Crystal  Space group  Theory  Bandgap calculated with the HSE06 hybrid functional [eV]
NaBiMgIrO6  R3  HSE  1.03